Relaxed structures from a DFT study of these cases:
- H2 adsorbed on a full inhibitor layer of 2,2,6,6-tetramethyl-3,5-heptanedione (enol) (bound by Hthd → C11H19O2* + ½ H2; 1.9 per nm²) on bare Ru(0001)
- the reaction C11H19O2* + H2 → Hthd + H* at a full inhibitor layer of 2,2,6,6-tetramethyl-3,5-heptanedione (enol) (bound by Hthd → C11H19O2* + ½ H2; 1.9 per nm²) on bare Ru(0001)

They can include metastable forms and reference structures, such as a clean host or a free molecule. Learned potentials proposed many of the starting structures, and made any amorphous part.

A slab (C33H59O6Ru100), relaxed in r2SCAN+rVV10 with the first 50 atoms held:
198
Lattice="13.485 0 0 -6.7425 11.6784 0 0 0 27.5" pbc="T T F"
Ru 0 1.557 6
Ru 2.697 1.557 6
Ru 5.394 1.557 6
Ru 8.091 1.557 6
Ru 10.788 1.557 6
Ru -1.349 3.893 6
Ru 1.348 3.893 6
Ru 4.045 3.893 6
Ru 6.742 3.893 6
Ru 9.439 3.893 6
Ru -2.697 6.229 6
Ru 0 6.229 6
Ru 2.697 6.229 6
Ru 5.394 6.229 6
Ru 8.091 6.229 6
Ru -4.046 8.564 6
Ru -1.349 8.564 6
Ru 1.348 8.564 6
Ru 4.045 8.564 6
Ru 6.742 8.564 6
Ru -5.394 10.9 6
Ru -2.697 10.9 6
Ru 0 10.9 6
Ru 2.697 10.9 6
Ru 5.394 10.9 6
Ru 1.348 0.779 8.126
Ru 4.045 0.779 8.126
Ru 6.742 0.779 8.126
Ru 9.439 0.779 8.126
Ru 12.136 0.779 8.126
Ru 0 3.114 8.126
Ru 2.697 3.114 8.126
Ru 5.394 3.114 8.126
Ru 8.091 3.114 8.126
Ru 10.788 3.114 8.126
Ru -1.349 5.45 8.126
Ru 1.348 5.45 8.126
Ru 4.045 5.45 8.126
Ru 6.742 5.45 8.126
Ru 9.439 5.45 8.126
Ru -2.697 7.786 8.126
Ru 0 7.786 8.126
Ru 2.697 7.786 8.126
Ru 5.394 7.786 8.126
Ru 8.091 7.786 8.126
Ru -4.046 10.121 8.126
Ru -1.349 10.121 8.126
Ru 1.348 10.121 8.126
Ru 4.045 10.121 8.126
Ru 6.742 10.121 8.126
Ru 4.037 3.892 10.248
Ru -2.684 6.232 10.246
Ru -0.006 6.231 10.238
Ru 2.701 6.232 10.244
Ru 5.402 6.235 10.245
Ru -1.35 8.551 10.244
Ru 1.349 8.573 10.239
Ru 4.044 8.557 10.208
Ru 6.734 8.562 10.242
Ru -5.378 10.896 10.243
Ru 2.696 10.897 10.248
Ru 10.799 1.547 10.28
Ru -0.02 1.562 10.289
Ru 2.712 1.559 10.258
Ru 5.385 1.551 10.252
Ru 8.081 1.558 10.251
Ru -1.348 3.911 10.273
Ru 1.334 3.882 10.255
Ru 6.747 3.899 10.251
Ru 9.444 3.897 10.251
Ru 8.099 6.229 10.265
Ru -4.037 8.575 10.26
Ru -2.701 10.912 10.254
Ru -0.005 10.911 10.256
Ru 5.395 10.9 10.262
Ru 1.339 0.802 12.35
Ru 6.696 0.809 12.321
Ru 9.393 0.778 12.291
Ru 2.705 3.144 12.275
Ru 10.783 3.101 12.306
Ru -0.01 3.167 12.344
Ru 5.38 3.151 12.273
Ru 8.092 3.155 12.272
Ru 1.377 5.466 12.269
Ru 4.055 5.469 12.263
Ru 6.763 5.465 12.28
Ru 9.427 5.475 12.294
Ru -2.71 7.791 12.294
Ru -0.012 7.789 12.274
Ru 2.683 7.78 12.263
Ru 5.366 7.772 12.313
Ru 8.115 7.762 12.287
Ru -4.019 10.109 12.289
Ru -1.315 10.088 12.326
Ru 1.348 10.072 12.275
Ru 6.807 10.077 12.296
Ru 12.105 0.704 12.376
Ru 4.044 10.091 12.396
Ru 4.026 0.837 12.5
Ru -1.332 5.472 12.531
H 1.069 0.36 14.008
H 1.113 1.245 14.014
H 8.518 0.376 14.073
O 6.254 1.126 14.313
C 4.63 9.258 14.317
O 11.804 0.059 14.378
O 10.718 3.044 14.403
O -0.047 3.611 14.353
H 1.974 6.56 14.427
O 6.951 9.639 14.412
C 4.203 10.734 14.41
C 4.956 1.341 14.499
H 4.635 4.3 14.471
C -0.457 4.859 14.543
H 1.56 9.626 14.489
O -1.278 10.053 14.477
C 3.981 0.205 14.553
H 2.196 4.798 14.616
C -1.91 5.205 14.606
H 6.277 3.652 14.709
H 3.868 8.623 14.741
C 5.945 8.983 14.82
H 9.813 1.377 14.892
H 6.681 6.261 14.948
H 3.071 0.499 15.047
C 9.109 0.563 15.011
H 2.63 2.8 15
H -0.191 7.625 15.034
C 10.764 4.114 15.053
C 1.86 5.709 15.118
H -2.087 6.138 15.116
C -2.203 10.666 15.062
C 5.295 3.773 15.175
H 8.039 7.353 15.188
H 8.195 4.66 15.266
H -4.198 8.959 15.292
H -2.652 8.116 15.421
C 3.047 10.954 15.417
H 8.388 2.928 15.492
C 1.984 9.868 15.481
C 4.697 2.436 15.579
C 0.42 5.605 15.588
H 8.318 0.843 15.709
H 4.435 6.775 15.653
C 7.137 6.959 15.656
C 3.227 2.66 15.91
C -0.051 7.008 15.932
H 2.342 8.93 15.908
C 8.522 3.895 15.972
H 5.42 4.424 16.045
H 2.535 5.89 15.959
C 6.14 8.056 16.025
C -3.355 8.755 15.958
H 1.15 10.22 16.091
C 9.984 4.127 16.369
C -2.69 10.066 16.382
H 2.779 1.847 16.481
H 3.131 3.566 16.51
H 9.718 6.266 16.516
H -0.978 7.011 16.504
C 4.862 7.355 16.474
H -4.613 11.099 16.535
H 7.415 6.41 16.558
H 0.707 7.493 16.552
H 6.523 1.95 16.659
H 10.469 2.04 16.721
H 0.731 3.728 16.653
H 11.278 0.083 16.788
C 5.449 1.963 16.837
H -3.726 8.235 16.843
H -0.716 9.254 16.764
C 3.667 11.103 16.816
H 7.882 3.943 16.857
C 0.382 4.739 16.86
H 4.107 8.046 16.853
H 7.644 9.361 16.876
H 5.144 0.961 17.131
C 10.074 5.442 17.128
C -3.729 10.89 17.141
C 6.709 8.899 17.174
H 3.979 10.13 17.198
C 10.471 2.98 17.261
H -0.631 4.678 17.256
H 5.105 6.659 17.282
C -1.496 9.786 17.299
H 3.415 0.154 17.508
H -2.398 5.668 17.461
H 6.02 9.689 17.474
H 2.932 11.513 17.514
H 11.482 3.157 17.629
H 1.018 5.188 17.628
H 5.238 2.643 17.668
H -1.072 10.711 17.696
H 9.438 5.386 18.016
H 6.895 8.255 18.037
H -4.057 10.316 18.011
H 9.804 2.89 18.123
H -1.821 9.173 18.144

A slab (C33H59O6Ru100), relaxed in r2SCAN+rVV10 with the first 50 atoms held:
198
Lattice="13.485 0 0 -6.7425 11.6784 0 0 0 27.5" pbc="T T F"
Ru 0 1.557 6
Ru 2.697 1.557 6
Ru 5.394 1.557 6
Ru 8.091 1.557 6
Ru 10.788 1.557 6
Ru -1.349 3.893 6
Ru 1.348 3.893 6
Ru 4.045 3.893 6
Ru 6.742 3.893 6
Ru 9.439 3.893 6
Ru -2.697 6.229 6
Ru 0 6.229 6
Ru 2.697 6.229 6
Ru 5.394 6.229 6
Ru 8.091 6.229 6
Ru -4.046 8.564 6
Ru -1.349 8.564 6
Ru 1.348 8.564 6
Ru 4.045 8.564 6
Ru 6.742 8.564 6
Ru -5.394 10.9 6
Ru -2.697 10.9 6
Ru 0 10.9 6
Ru 2.697 10.9 6
Ru 5.394 10.9 6
Ru 1.348 0.779 8.126
Ru 4.045 0.779 8.126
Ru 6.742 0.779 8.126
Ru 9.439 0.779 8.126
Ru 12.136 0.779 8.126
Ru 0 3.114 8.126
Ru 2.697 3.114 8.126
Ru 5.394 3.114 8.126
Ru 8.091 3.114 8.126
Ru 10.788 3.114 8.126
Ru -1.349 5.45 8.126
Ru 1.348 5.45 8.126
Ru 4.045 5.45 8.126
Ru 6.742 5.45 8.126
Ru 9.439 5.45 8.126
Ru -2.697 7.786 8.126
Ru 0 7.786 8.126
Ru 2.697 7.786 8.126
Ru 5.394 7.786 8.126
Ru 8.091 7.786 8.126
Ru -4.046 10.121 8.126
Ru -1.349 10.121 8.126
Ru 1.348 10.121 8.126
Ru 4.045 10.121 8.126
Ru 6.742 10.121 8.126
Ru 5.384 1.555 10.249
Ru 4.04 3.89 10.247
Ru 5.399 6.233 10.241
Ru -4.048 8.578 10.243
Ru -1.359 8.559 10.233
Ru 1.357 8.57 10.231
Ru 4.055 8.558 10.2
Ru 6.734 8.561 10.242
Ru 2.702 10.897 10.246
Ru 10.807 1.546 10.28
Ru -0.011 1.556 10.289
Ru 2.703 1.551 10.26
Ru 8.083 1.556 10.252
Ru -1.348 3.904 10.268
Ru 1.338 3.882 10.253
Ru 6.747 3.897 10.252
Ru 9.443 3.89 10.253
Ru -2.69 6.23 10.262
Ru -0.011 6.224 10.254
Ru 2.694 6.228 10.252
Ru 8.095 6.23 10.258
Ru -5.381 10.913 10.254
Ru -2.693 10.912 10.254
Ru -0.008 10.911 10.251
Ru 5.394 10.901 10.266
Ru 1.367 0.779 12.294
Ru 6.69 0.797 12.319
Ru 9.397 0.775 12.291
Ru 2.7 3.129 12.277
Ru 8.091 3.148 12.275
Ru 10.801 3.095 12.308
Ru 5.385 3.153 12.28
Ru 1.397 5.434 12.29
Ru 4.046 5.464 12.272
Ru 6.76 5.466 12.279
Ru 9.4 5.459 12.29
Ru -2.732 7.798 12.3
Ru 0.005 7.806 12.298
Ru 2.696 7.772 12.281
Ru 5.372 7.762 12.312
Ru 8.116 7.757 12.281
Ru -4.022 10.121 12.288
Ru -1.315 10.09 12.315
Ru 1.347 10.09 12.267
Ru 6.813 10.095 12.306
Ru 12.131 0.693 12.389
Ru 0.024 3.142 12.353
Ru 4.046 10.089 12.389
Ru 4.011 0.826 12.523
Ru -1.385 5.429 12.46
H -1.349 7.124 13.322
H 1.346 7.078 13.327
H 8.524 0.37 14.059
O 6.233 1.002 14.314
C 4.642 9.245 14.316
O 11.815 0.041 14.383
O 10.859 2.981 14.401
O 0.253 3.566 14.45
H 4.59 4.124 14.428
O 6.964 9.632 14.405
C 4.215 10.715 14.409
C 3.944 0.095 14.545
C 4.937 1.23 14.509
H 1.538 9.652 14.453
O -1.263 9.993 14.46
H 6.256 3.544 14.708
C -1.601 5.077 14.72
H 3.881 8.607 14.739
C 5.962 8.971 14.813
H 9.847 1.357 14.858
C -0.215 4.653 14.899
H 3.031 0.379 15.046
C 9.128 0.558 14.99
H 2.433 4.698 14.951
H 6.691 6.232 14.967
H 2.262 6.444 15.036
C 10.94 4.037 15.063
H 8.325 4.709 15.117
C -2.196 10.577 15.059
H 2.605 2.627 15.159
C 5.264 3.651 15.158
H -1.802 6.005 15.233
H 8.051 7.333 15.156
H 8.475 2.964 15.287
H -4.147 8.876 15.319
H 0.052 7.413 15.446
C 1.971 9.866 15.447
C 3.047 10.94 15.401
H -2.611 8.016 15.456
C 4.715 2.307 15.608
C 2.095 5.516 15.582
H 8.346 0.86 15.689
H 4.465 6.756 15.659
C 7.159 6.946 15.651
C 8.601 3.911 15.81
H 2.312 8.912 15.852
C 3.261 2.479 16.024
H 5.358 4.347 15.997
C 0.625 5.382 15.971
C 6.164 8.045 16.019
C -3.307 8.668 15.987
H 1.144 10.221 16.064
C 10.04 4.096 16.304
C 0.124 6.776 16.333
H 9.862 6.241 16.433
C -2.624 9.973 16.399
H 2.712 5.541 16.483
C 4.89 7.343 16.475
H 2.881 1.635 16.593
H 6.611 1.895 16.597
H 7.461 6.414 16.556
H -4.519 11.042 16.645
H 10.391 1.988 16.708
H 3.18 3.358 16.662
H 7.913 3.936 16.659
H -0.651 9.127 16.689
H 11.265 0.054 16.796
C 5.547 1.861 16.825
H -0.84 6.769 16.84
H 4.13 8.03 16.85
C 3.653 11.074 16.808
H -3.686 8.166 16.878
H 7.669 9.36 16.857
H 0.839 3.453 16.984
H 0.842 7.236 17.017
H 5.3 0.845 17.127
C 10.122 5.403 17.072
C 10.42 2.935 17.233
C 0.504 4.466 17.208
C 6.736 8.897 17.161
H 3.962 10.098 17.183
C -3.623 10.79 17.214
H 5.138 6.652 17.286
C -1.396 9.671 17.26
H -2.374 5.577 17.497
H 6.045 9.687 17.458
H 2.911 11.477 17.503
H 3.556 0.028 17.605
H -0.526 4.422 17.561
H -0.938 10.587 17.641
H 5.345 2.528 17.668
H 11.419 3.063 17.651
H 9.407 5.377 17.899
H 1.118 4.874 18.015
H 6.926 8.259 18.028
H 9.707 2.899 18.061
H -1.695 9.062 18.117
H -3.938 10.19 18.072

A slab (C33H57O6Ru100), relaxed in r2SCAN+rVV10 with the first 50 atoms held:
196
Lattice="13.485 0 0 -6.7425 11.6784 0 0 0 27.5" pbc="T T F"
Ru 0 1.557 6
Ru 2.697 1.557 6
Ru 5.394 1.557 6
Ru 8.091 1.557 6
Ru 10.788 1.557 6
Ru -1.349 3.893 6
Ru 1.348 3.893 6
Ru 4.045 3.893 6
Ru 6.742 3.893 6
Ru 9.439 3.893 6
Ru -2.697 6.229 6
Ru 0 6.229 6
Ru 2.697 6.229 6
Ru 5.394 6.229 6
Ru 8.091 6.229 6
Ru -4.046 8.564 6
Ru -1.349 8.564 6
Ru 1.348 8.564 6
Ru 4.045 8.564 6
Ru 6.742 8.564 6
Ru -5.394 10.9 6
Ru -2.697 10.9 6
Ru 0 10.9 6
Ru 2.697 10.9 6
Ru 5.394 10.9 6
Ru 1.348 0.779 8.126
Ru 4.045 0.779 8.126
Ru 6.742 0.779 8.126
Ru 9.439 0.779 8.126
Ru 12.136 0.779 8.126
Ru 0 3.114 8.126
Ru 2.697 3.114 8.126
Ru 5.394 3.114 8.126
Ru 8.091 3.114 8.126
Ru 10.788 3.114 8.126
Ru -1.349 5.45 8.126
Ru 1.348 5.45 8.126
Ru 4.045 5.45 8.126
Ru 6.742 5.45 8.126
Ru 9.439 5.45 8.126
Ru -2.697 7.786 8.126
Ru 0 7.786 8.126
Ru 2.697 7.786 8.126
Ru 5.394 7.786 8.126
Ru 8.091 7.786 8.126
Ru -4.046 10.121 8.126
Ru -1.349 10.121 8.126
Ru 1.348 10.121 8.126
Ru 4.045 10.121 8.126
Ru 6.742 10.121 8.126
Ru 5.385 1.553 10.25
Ru 4.038 3.891 10.241
Ru -2.684 6.23 10.245
Ru -0.006 6.226 10.241
Ru 2.701 6.23 10.244
Ru 5.4 6.233 10.243
Ru -1.35 8.55 10.244
Ru 1.348 8.57 10.239
Ru 4.046 8.558 10.211
Ru 6.736 8.563 10.242
Ru 2.697 10.895 10.247
Ru 10.805 1.546 10.28
Ru -0.012 1.554 10.284
Ru 2.7 1.552 10.258
Ru 8.079 1.555 10.252
Ru -1.348 3.906 10.269
Ru 1.332 3.885 10.258
Ru 6.747 3.898 10.251
Ru 9.445 3.894 10.25
Ru 8.099 6.23 10.266
Ru -4.039 8.574 10.259
Ru -5.381 10.909 10.257
Ru -2.692 10.909 10.255
Ru -0.008 10.912 10.26
Ru 5.393 10.898 10.268
Ru 1.357 0.782 12.293
Ru 6.685 0.806 12.329
Ru 9.392 0.775 12.29
Ru 2.69 3.121 12.272
Ru 10.784 3.096 12.304
Ru 5.379 3.152 12.273
Ru 8.09 3.154 12.273
Ru 1.378 5.465 12.273
Ru 4.057 5.472 12.263
Ru 6.764 5.465 12.28
Ru 9.424 5.471 12.293
Ru -2.708 7.781 12.295
Ru -0.012 7.786 12.274
Ru 2.684 7.778 12.263
Ru 5.367 7.764 12.311
Ru 8.115 7.763 12.286
Ru -4.022 10.119 12.291
Ru -1.317 10.082 12.328
Ru 1.347 10.068 12.276
Ru 6.81 10.095 12.313
Ru 12.127 0.699 12.391
Ru 0.007 3.141 12.354
Ru 4.043 10.09 12.395
Ru 4.001 0.834 12.5
Ru -1.332 5.462 12.53
H 8.504 0.371 14.063
O 6.189 1.067 14.319
C 4.616 9.261 14.321
O 11.786 0.059 14.384
O 10.697 3.035 14.395
O -0.07 3.596 14.354
H 4.565 4.237 14.422
H 1.95 6.512 14.394
O 6.939 9.631 14.419
C 4.189 10.732 14.417
C 3.9 0.154 14.532
C 4.888 1.294 14.486
C -0.479 4.843 14.539
H 1.541 9.624 14.483
O -1.327 10.031 14.474
H 2.162 4.75 14.621
C -1.932 5.195 14.601
H 6.212 3.594 14.679
H 3.851 8.625 14.738
C 5.93 8.98 14.824
H 9.79 1.375 14.891
H 6.639 6.246 14.949
H 2.982 0.447 15.02
C 9.088 0.559 15.007
H 2.549 2.715 14.98
C 10.736 4.107 15.044
H -0.199 7.611 15.016
C 5.225 3.723 15.137
C 1.836 5.675 15.104
H -2.106 6.128 15.111
C -2.263 10.632 15.055
H 8.155 4.645 15.249
H 8.006 7.326 15.187
H -4.236 8.92 15.312
H -2.686 8.083 15.444
C 3.026 10.952 15.417
H 8.357 2.914 15.472
C 1.965 9.865 15.476
C 4.628 2.39 15.561
C 0.399 5.589 15.582
H 4.401 6.778 15.644
H 8.29 0.836 15.698
C 7.101 6.941 15.657
C 3.156 2.608 15.89
H 2.52 5.872 15.934
C -0.062 6.997 15.917
H 2.324 8.926 15.901
C 8.486 3.881 15.953
H 5.347 4.392 15.993
C 6.114 8.045 16.026
C -3.391 8.724 15.977
H 1.129 10.213 16.086
C 9.947 4.119 16.354
C -2.729 10.041 16.386
H 2.722 1.804 16.483
H 3.053 3.528 16.468
H 9.672 6.256 16.493
H -0.989 7.008 16.489
C 4.829 7.351 16.469
H 0.699 7.481 16.535
H -4.655 11.068 16.55
H 6.46 1.937 16.643
H 7.376 6.389 16.558
H 10.441 2.036 16.714
H 0.681 3.713 16.657
H 11.252 0.083 16.793
C 5.386 1.939 16.822
H 7.844 3.922 16.838
H -0.746 9.243 16.75
C 3.641 11.103 16.818
C 0.354 4.732 16.86
H 4.078 8.044 16.85
H -3.756 8.211 16.868
H 7.622 9.335 16.892
H 5.095 0.936 17.126
C 10.03 5.437 17.109
C -3.765 10.864 17.149
C 6.683 8.879 17.182
H 3.952 10.131 17.203
C 10.437 2.978 17.251
H -0.657 4.695 17.264
H 5.068 6.648 17.273
C -1.524 9.773 17.291
H -2.443 5.668 17.441
H 3.378 0.13 17.511
H 5.998 9.673 17.48
H 2.903 11.514 17.513
H 5.167 2.624 17.646
H 11.447 3.162 17.619
H 1.003 5.174 17.621
H -1.102 10.702 17.68
H 9.394 5.382 17.996
H 6.858 8.23 18.044
H -4.083 10.292 18.024
H 9.769 2.887 18.112
H -1.836 9.162 18.143

A slab (C22H39O4Ru100), relaxed in r2SCAN+rVV10 with the first 50 atoms held:
165
Lattice="13.485 0 0 -6.7425 11.6784 0 0 0 27.5" pbc="T T F"
Ru 0 1.557 6
Ru 2.697 1.557 6
Ru 5.394 1.557 6
Ru 8.091 1.557 6
Ru 10.788 1.557 6
Ru -1.349 3.893 6
Ru 1.348 3.893 6
Ru 4.045 3.893 6
Ru 6.742 3.893 6
Ru 9.439 3.893 6
Ru -2.697 6.229 6
Ru 0 6.229 6
Ru 2.697 6.229 6
Ru 5.394 6.229 6
Ru 8.091 6.229 6
Ru -4.046 8.564 6
Ru -1.349 8.564 6
Ru 1.348 8.564 6
Ru 4.045 8.564 6
Ru 6.742 8.564 6
Ru -5.394 10.9 6
Ru -2.697 10.9 6
Ru 0 10.9 6
Ru 2.697 10.9 6
Ru 5.394 10.9 6
Ru 1.348 0.779 8.126
Ru 4.045 0.779 8.126
Ru 6.742 0.779 8.126
Ru 9.439 0.779 8.126
Ru 12.136 0.779 8.126
Ru 0 3.114 8.126
Ru 2.697 3.114 8.126
Ru 5.394 3.114 8.126
Ru 8.091 3.114 8.126
Ru 10.788 3.114 8.126
Ru -1.349 5.45 8.126
Ru 1.348 5.45 8.126
Ru 4.045 5.45 8.126
Ru 6.742 5.45 8.126
Ru 9.439 5.45 8.126
Ru -2.697 7.786 8.126
Ru 0 7.786 8.126
Ru 2.697 7.786 8.126
Ru 5.394 7.786 8.126
Ru 8.091 7.786 8.126
Ru -4.046 10.121 8.126
Ru -1.349 10.121 8.126
Ru 1.348 10.121 8.126
Ru 4.045 10.121 8.126
Ru 6.742 10.121 8.126
Ru 8.082 1.547 10.246
Ru 10.784 1.547 10.244
Ru 2.706 1.556 10.245
Ru 4.04 3.893 10.244
Ru -0.01 6.222 10.248
Ru 2.704 6.233 10.242
Ru 5.397 6.229 10.235
Ru 1.344 8.565 10.247
Ru 4.045 8.563 10.245
Ru 6.741 8.562 10.244
Ru -5.388 10.893 10.247
Ru -2.69 10.905 10.23
Ru 5.393 10.895 10.247
Ru -0.001 1.557 10.261
Ru 5.396 1.553 10.265
Ru -1.342 3.902 10.267
Ru 1.329 3.884 10.269
Ru 6.748 3.891 10.256
Ru 9.438 3.897 10.251
Ru -2.691 6.225 10.252
Ru 8.092 6.229 10.263
Ru -1.345 8.545 10.255
Ru -4.045 8.572 10.262
Ru -0.005 10.913 10.269
Ru 2.689 10.896 10.256
Ru 9.43 0.738 12.286
Ru 12.096 0.71 12.314
Ru 1.342 0.755 12.303
Ru 2.696 3.121 12.276
Ru 8.091 3.122 12.278
Ru 10.773 3.068 12.28
Ru 5.391 3.165 12.307
Ru 1.389 5.464 12.286
Ru 4.064 5.489 12.265
Ru 6.764 5.477 12.289
Ru 9.402 5.462 12.3
Ru -2.701 7.758 12.292
Ru -0.002 7.793 12.285
Ru 2.733 7.819 12.284
Ru 5.395 7.783 12.299
Ru 8.081 7.781 12.3
Ru -4.067 10.14 12.294
Ru -1.333 10.055 12.314
Ru 1.369 10.093 12.299
Ru 4.047 10.123 12.301
Ru 6.739 10.094 12.298
Ru 3.996 0.81 12.43
Ru 6.712 0.751 12.386
Ru 0.005 3.147 12.399
Ru -1.381 5.43 12.547
H -0.011 1.371 13.336
H 4.873 3.866 14.141
H 1.684 6.51 14.056
C 3.661 0.02 14.429
O 6.058 0.673 14.36
O 10.677 2.866 14.35
O -0.082 3.639 14.389
O -1.813 9.713 14.387
C 4.784 1.017 14.464
H 2.078 4.823 14.645
C -0.577 4.859 14.551
C -2.049 5.077 14.622
H 2.623 2.781 14.666
H 6.404 3.035 14.715
H -0.45 7.639 14.776
H 2.755 0.426 14.852
C 1.694 5.802 14.928
H -4.848 8.427 14.874
C -2.796 10.358 14.854
C 5.401 3.352 14.991
C 10.693 3.912 15.039
H -2.305 5.98 15.156
H -3.253 7.742 15.22
C 4.567 2.179 15.469
H 8.504 2.442 15.525
H 8.046 4.157 15.506
C 0.294 5.719 15.505
C 3.122 2.624 15.637
H 2.413 6.266 15.609
C -4.059 8.352 15.631
H 5.486 4.151 15.733
C -0.231 7.127 15.725
H -5.469 10.729 15.674
C -3.556 9.739 16.033
C 8.542 3.377 16.09
H 2.512 1.91 16.193
H 3.096 3.57 16.182
H -1.145 7.132 16.321
H 0.512 7.728 16.255
C 9.987 3.789 16.388
H -4.477 7.854 16.508
C -4.761 10.561 16.49
H 10.675 1.738 16.604
H 6.131 1.35 16.736
H 0.731 3.957 16.704
H 9.415 5.857 16.663
C 5.107 1.71 16.83
C 0.37 4.975 16.848
H -1.66 9.069 16.874
H -4.467 11.525 16.909
H 7.99 3.245 17.025
H 4.486 0.907 17.23
C 10.696 2.67 17.169
C 9.959 5.079 17.198
C -2.554 9.601 17.193
H -0.608 4.929 17.329
H -5.285 10.011 17.274
H 11.737 2.924 17.375
H -2.53 5.457 17.434
H 5.082 2.537 17.543
H 1.05 5.501 17.523
H -2.248 10.577 17.571
H -3.023 9.05 18.012
H 10.182 2.518 18.121
H 9.44 4.898 18.141

A slab (C22H39O4Ru100), relaxed in r2SCAN+rVV10 with the first 50 atoms held:
165
Lattice="13.485 0 0 -6.7425 11.6784 0 0 0 27.5" pbc="T T F"
Ru 0 1.557 6
Ru 2.697 1.557 6
Ru 5.394 1.557 6
Ru 8.091 1.557 6
Ru 10.788 1.557 6
Ru -1.348 3.893 6
Ru 1.348 3.893 6
Ru 4.045 3.893 6
Ru 6.742 3.893 6
Ru 9.44 3.893 6
Ru -2.697 6.228 6
Ru 0 6.228 6
Ru 2.697 6.228 6
Ru 5.394 6.228 6
Ru 8.091 6.228 6
Ru -4.045 8.564 6
Ru -1.348 8.564 6
Ru 1.348 8.564 6
Ru 4.045 8.564 6
Ru 6.742 8.564 6
Ru -5.394 10.9 6
Ru -2.697 10.9 6
Ru 0 10.9 6
Ru 2.697 10.9 6
Ru 5.394 10.9 6
Ru 1.348 0.779 8.126
Ru 4.045 0.779 8.126
Ru 6.742 0.779 8.126
Ru 9.44 0.779 8.126
Ru 12.136 0.779 8.126
Ru 0 3.114 8.126
Ru 2.697 3.114 8.126
Ru 5.394 3.114 8.126
Ru 8.091 3.114 8.126
Ru 10.788 3.114 8.126
Ru -1.348 5.45 8.126
Ru 1.348 5.45 8.126
Ru 4.045 5.45 8.126
Ru 6.742 5.45 8.126
Ru 9.44 5.45 8.126
Ru -2.697 7.786 8.126
Ru 0 7.786 8.126
Ru 2.697 7.786 8.126
Ru 5.394 7.786 8.126
Ru 8.091 7.786 8.126
Ru -4.045 10.121 8.126
Ru -1.348 10.121 8.126
Ru 1.348 10.121 8.126
Ru 4.045 10.121 8.126
Ru 6.742 10.121 8.126
Ru 8.083 1.546 10.247
Ru 10.781 1.546 10.239
Ru 2.707 1.557 10.248
Ru 4.039 3.891 10.245
Ru -2.69 6.223 10.249
Ru 2.707 6.234 10.241
Ru 5.399 6.231 10.237
Ru 1.343 8.562 10.246
Ru 4.047 8.566 10.247
Ru 6.743 8.558 10.238
Ru -2.691 10.904 10.233
Ru -0.002 1.559 10.26
Ru 5.395 1.552 10.266
Ru -1.346 3.904 10.261
Ru 1.334 3.889 10.263
Ru 6.747 3.891 10.256
Ru 9.438 3.897 10.25
Ru -0.011 6.221 10.252
Ru 8.094 6.23 10.264
Ru -1.344 8.542 10.253
Ru -4.046 8.572 10.264
Ru -5.385 10.894 10.26
Ru -0.005 10.914 10.267
Ru 2.689 10.898 10.259
Ru 5.394 10.896 10.258
Ru 9.425 0.734 12.288
Ru 12.117 0.731 12.305
Ru 1.329 0.778 12.296
Ru 0.003 3.138 12.344
Ru 2.687 3.112 12.275
Ru 8.09 3.126 12.277
Ru 10.775 3.059 12.272
Ru 5.387 3.165 12.307
Ru 1.392 5.471 12.289
Ru 4.068 5.488 12.265
Ru 6.765 5.477 12.29
Ru 9.404 5.462 12.3
Ru -2.7 7.754 12.292
Ru -0.003 7.79 12.286
Ru 2.732 7.818 12.283
Ru 5.395 7.786 12.299
Ru 8.083 7.781 12.301
Ru -4.045 10.127 12.303
Ru -1.326 10.052 12.311
Ru 1.37 10.09 12.298
Ru 4.035 10.117 12.305
Ru 6.744 10.094 12.322
Ru 3.999 0.801 12.443
Ru 6.715 0.751 12.383
Ru -1.38 5.416 12.561
H 6.733 11.658 13.395
H 1.673 6.451 14.071
H 4.823 3.85 14.153
O 10.67 2.803 14.335
O -0.096 3.534 14.348
O 6.076 0.69 14.359
O -1.708 9.729 14.398
C -3.054 11.661 14.425
C 4.796 1.01 14.462
C -0.575 4.763 14.535
H 2.077 4.733 14.579
C -2.043 5.003 14.628
H 2.598 2.712 14.687
H 6.372 3.065 14.725
H -0.452 7.534 14.846
H 2.779 0.364 14.863
C 1.697 5.7 14.909
H -4.726 8.404 14.926
C -2.704 10.343 14.874
C 5.361 3.354 15.004
C 10.689 3.843 15.034
H -2.279 5.9 15.182
H -3.118 7.725 15.219
C 4.559 2.156 15.48
H 8.463 2.418 15.484
H 8.047 4.144 15.488
C 0.308 5.595 15.504
H 2.431 6.134 15.594
C 3.105 2.565 15.656
H 5.426 4.152 15.749
C -3.919 8.323 15.661
C -0.211 6.998 15.775
H -5.358 10.662 15.799
C 8.52 3.344 16.063
C -3.414 9.707 16.074
H 2.515 1.834 16.211
H 3.058 3.508 16.204
H 0.551 7.582 16.298
C 9.974 3.716 16.377
H -1.105 6.99 16.4
H -4.309 7.808 16.54
H 10.615 1.646 16.564
H 0.738 3.795 16.65
C -4.611 10.509 16.583
H 6.147 1.352 16.732
H 9.454 5.794 16.681
C 5.116 1.689 16.833
C 0.394 4.813 16.826
H -1.482 9.051 16.833
H 7.96 3.211 16.992
H -4.316 11.479 16.988
C 10.649 2.568 17.145
H 4.515 0.87 17.231
C 9.972 4.993 17.207
C -2.372 9.56 17.195
H -0.579 4.768 17.317
H 11.694 2.795 17.366
H -5.091 9.95 17.39
H -2.51 5.338 17.46
H 1.088 5.312 17.506
H 5.078 2.511 17.553
H -2.069 10.532 17.586
H -2.803 8.982 18.017
H 10.122 2.411 18.089
H 9.438 4.81 18.143
